| Formula | Space group | Theory | Current spin polarisation (positive for majority spin) [%] | Smallest principal value of the plasma frequency tensor [eV] | ħω_p (largest principal component) [eV] | ρλ figure of merit [10⁻¹⁶ Ω m²] | ρ0λ along the optimal transport axis [10⁻¹⁶ Ω m²] | ρ × λ (worst-case axis) [10⁻¹⁶ Ω m²] |
|---|---|---|---|---|---|---|---|---|
| GePd₄ | P-1 | r2SCAN | 0.00 | 4.76 | 5.25 | 11.3 | 10.8 | 12.0 |
| Hf₂NZr | Immm | r2SCAN | 0.00 | 3.14 | 4.10 | 17.7 | 13.4 | 21.7 |